Compound & Space group & System & Method & Remark & Result \\
\hline
a-SiO$_{2}$ slab with 4.1 surface OH per nm² & - & reaction Mo(CO)6 → Mo(CO)5* + CO at a full inhibitor layer of acetic acid (bound by AcOH + OH* → C2H3O2* + H2O; 3.4 per nm²), less one molecule per cell,, at a gas pressure of 10 Pa, in a 1.45 nm² simulation cell & transition-state theory on optB88-vdW//r²SCAN+rVV10 & not checked against measurements; one patch of a glass that a learned potential made; the slab has a lower form; with estimated vibrations & lg(r$_{net}$ / s⁻¹) per site, competing pathways excluded, T = 150 °C -6.3; lg(r$_{net}$ / s⁻¹) per site, competing pathways excluded, T = 250 °C -5.0; lg(r$_{net}$ / s⁻¹) per site, competing pathways excluded, T = 350 °C -4.1 \\
GaN (P63mc) with Sn on 2.08% of the Ga sites (9.2×10²⁰ cm⁻³) & - & periodic array of neutral dopants, at the undoped r2SCAN lattice, no spin-orbit coupling & HSE06 on r²SCAN geometries & this method missed its lab check & c-axis electron conductivity mass of the pristine host under equivalent rigid-band n-type doping 0.376 m_0; conductivity effective mass perpendicular to c (pristine host, rigid-band model, same electron density) 0.423 m_0 \\
hexagonal SiC (4H, P6₃mc) with 1.3×10²¹ P atoms/cm³ occupying 2.78% of the Si positions & - & r2SCAN cell dimensions of the dopant-free crystal, periodic neutral dopants, k site 4-fold coordinated by C, local point group 3m, spin-orbit effects excluded & TASK on r²SCAN geometries & the same calculation in HSE06 missed its lab check; another form is close in energy, and other methods may prefer it & c-axis electron conductivity mass of the pristine host under equivalent rigid-band n-type doping 0.631 m_0; conductivity effective mass perpendicular to c (pristine host, rigid-band model, same electron density) 0.369 m_0 \\
aqueous oxidation of the Si-As bond of Si(OH)3-AsH2 (a cluster model of arsenic-doped silicon) by H2O2 & - & 1 M etchant, +3 explicit H2O, multi-step oxidation & ωB97M-V/C-PCM//B3LYP-D4 & this method missed its lab check; in ωB97M-V/SMD it lies below a neighboring minimum, so is no barrier from that side & relative Gibbs energy of TS1 (Si-O bond forming and H transfer, 25 °C, separated reactants taken as zero) 72.0 kJ/mol; ΔG‡(TS2, H transfer) measured from the separated reactants at 25 °C 71.9 kJ/mol \\
diamond cubic silicon & Fd$\bar{3}$m & C–vacancy complex (C$_{\mathrm{Si}}$–Va$_{\mathrm{Si}}$), net magnetization 0 μB (q = 0), 1 μB (q = -1) & HISS + one-dimensional multiphonon theory with HSE06 coupling & the spin is unsure; may be a broken-symmetry spin state; from an extrapolated curve; such values missed their lab check badly, and real capture can be far faster & direct non-radiative multiphonon capture cross-section for electrons at room temperature, defect initially in charge state 0 1e-17 cm² \\
Sb-doped monoclinic ZrO$_{2}$ (P21/c) with Sb on 18.8% of cation sites and charge-compensating vacancies on 4.69% of O sites & - & stress-free, Zr$_{26}$Sb$_{6}$O$_{61}$ SQS supercell, one configuration & r²SCAN & not checked against measurements & total energy difference with respect to the polar Pca2_1 polymorph -7.4 meV per formula unit \\
InGaZnO$_{4}$ in a low-density amorphous state at 4.75 g/cm³ & - & O atom (bonded to 1 In and 2 Zn; 2.83 Å from the defect) at interstitial H (charge -1; as a hydroxyl; nearest metals Ga at 2.4 Å, Zn at 2.6 Å, In at 2.8 Å, Zn at 3.3 Å and Zn at 3.4 Å) & r²SCAN & such values missed their lab check; a learned potential made the glass; metals trap two of the electrons, and in HSE06 such forms are almost never as stable as charge +1; includes a lasting rearrangement of the glass & ¹⁷O quadrupolar coupling constant C_Q 4.25 MHz; quadrupolar asymmetry parameter η$_{Q}$ 0.73 \\
Ru(0001) with adsorbed RuF3 & - & - & rev-vdW-DF2 & this method missed its lab check on binding energies; some starts fell apart, so it may be short-lived & harmonic ΔG$_{ads}$ at 200 °C, 10 Pa -3.04 eV; harmonic ΔG$_{ads}$ at 300 °C, 10 Pa -2.74 eV; harmonic ΔG$_{ads}$ at 400 °C, 10 Pa -2.44 eV \\
polar o-ZrO$_{2}$ with 3.12% of the cations replaced by Ca and 1.56% of the O sites left vacant as compensation & - & (111) film, -2% biaxial strain, one Zr$_{31}$CaO$_{63}$ SQS & GGA-PBEsol & not checked against measurements & one third of the trace of the static dielectric tensor at fixed strain 25.7; film k value (static, out-of-plane, fixed strain) 27.4; mean high-frequency relative permittivity 5.44; static k value along the long a-axis at fixed strain 21.5; κ along b (static, fixed strain) 26.5; κ along the polar axis c (static, fixed strain) 29.0 \\
SiHCl$_{3}$(ads) → SiHCl$_{2}$(ads) + Cl(ads) on TiSi(210) (Si termination, b < c < a setting) & - & - & harmonic transition-state theory on RPBE//rev-vdW-DF2 & the barrier may be too low, as DFT didn't follow the whole path & log10 of the forward rate constant in s⁻¹ at 200 °C 10.3; log10 of the forward rate constant in s⁻¹ at 300 °C 10.7; log10 of the forward rate constant in s⁻¹ at 400 °C 11.0; 300 °C reverse rate constant per site at unit coverages, log10(k/s⁻¹) 4.9; log10 γ at 300 °C, γ = reaction probability per gas-surface collision -4.5 \\
Al$_{3}$Cu$_{2}$ & P$\bar{3}$m1 & ideal stoichiometry & PBEsol + transition-state theory with r²SCAN vibrations & the same calculation in r2SCAN missed its lab check on diffusion in compounds; a lower path may exist & Arrhenius activation energy of the c-axis mass-transport diffusion coefficient of Cu (not the tracer coefficient) at 300 °C 1.39 eV; log10 of the mass-transport (non-tracer) diffusion coefficient of Cu along the c axis in cm²/s at 100 °C -20.4; log10 of the mass-transport (non-tracer) diffusion coefficient of Cu along the c axis in cm²/s at 300 °C -13.8; log10 of the mass-transport (non-tracer) diffusion coefficient of Cu along the c axis in cm²/s at 400 °C -12.0 \\
SiHMe3 adsorbed on bare CoSi2(111), ending in a Si-Co-Si trilayer & - & associative (non-dissociative) adsorption at 0.91 nm⁻² & vdW-DF2 & not checked against measurements; at best metastable, as a reacted form is lower in r2SCAN+rVV10 & electronic adsorption energy ΔE$_{ads}$, exothermic negative -0.33 eV \\